rhombohedral Ba2NF (R-3m), at 4 gigapascals | rev-vdW-DF2 | volume 22 Å³/atom
cubic BaIBr (F-43m) | PET-OMat-S+D3(BJ) (machine-learned potential) | highest zone-centre vibration of the computed cell 103.3 cm⁻¹ | energy of mixing from BaI2 and BaBr2 in the Fm-3m structure 26.12 meV/atom
orthorhombic WPt (Pmma) | r2SCAN meta-GGA | formation energy -0.2 eV/atom
monoclinic CaNb2O6 (C2/m) | DFT (PBEsol) | electron effective mass 1.17 m_e
monoclinic CdBiSbF8 (Cm) | rVV10 | electron effective mass 1.25 m_e
InBi (P63mc) | DFT-LDA | density of states within about 0.2 eV of the Fermi level 0.062 states/eV per atom
hexagonal CuYSn (P6_3mc) | HISS | theoretical band gap 0.0 eV
orthorhombic BaCa2F6 (Immm) | optB88-vdW | electron effective mass 0.52 m_e
tetragonal ScTaAg (P4/nmm) | AM05 | volume 19 Å³/atom
CsLi2Sb (R-3m) | r2SCAN meta-GGA | volume 32 Å³/atom
monoclinic Ba2Lu2Ag2SeS5 (Cm) | r2SCAN+SOC | theoretical band gap 1.3 eV
tetragonal AgCuHgSiS4 (I-4) | TM | volume 20 Å³/atom
tetragonal MgLaGe2 (P4/mmm) | MACE-MPA-0 (machine-learned potential) (remark: without LO-TO splitting) | highest zone-center phonon 202 cm-1
cubic ZrNbV4 (F-43m), +0.5% [111] uniaxial strain | HSE06 hybrid DFT | theoretical band gap 0.0 eV
4H-SnS2, at 4.5 gigapascals | r2SCAN+D3(BJ) | change in volume -9.797 %
rhombohedral LiAuH2 (R-3m) | PET-MAD-S 1.6 (machine-learned potential) (remark: without LO-TO splitting) | highest zone-center phonon 2044 cm-1
hexagonal Na2LiSb (P6_3/mmc) | r2SCAN+D3(BJ) | theoretical band gap 1.4 eV
CsTlTiCl5Br (Imm2) | SevenNet-0 (machine-learned potential) | shear modulus (Hill average) 2.78 GPa | Young's modulus (Hill average) 7.50 GPa | Poisson's ratio (Hill average) 0.350 | longitudinal speed of sound in a polycrystal 1.819 km/s | transverse speed of sound in a polycrystal 0.874 km/s | elastic Debye temperature 91.60 K
cubic Ba2HfPdO6 (Fm-3m) | PET-OMat-S+D3(BJ) (machine-learned potential) | longitudinal speed of sound in a polycrystal 5.994 km/s | transverse speed of sound in a polycrystal 3.486 km/s | elastic Debye temperature 480.9 K
orthorhombic ScInN2 (Pmmn) | DFT (PBEsol) | transverse speed of sound in a polycrystal 4.168 km/s | elastic Debye temperature 604.5 K
alpha-cristobalite GeO2 (P41212), +3% biaxial strain in the (110) plane, other dimensions held | rMGGAC | theoretical smallest direct gap 4.594 eV [experiment: unstrained GeO2 (rutile, P42/mnm): band gap = 4.68 eV]
infinite-layer SrCuO2 | r2SCAN meta-GGA | resistivity at 300 K 11 μΩ cm
hexagonal MnGaO3 (P6_3/mmc) | optB86b-vdW | density of states within about 0.2 eV of the Fermi level 0.259 states/eV per atom | spin polarisation near the Fermi level 100 % | largest spin moment on one atom 3.752 μB
tetragonal Hg2BC2 (I4/mmm) | HSE12 | volume 14 Å³/atom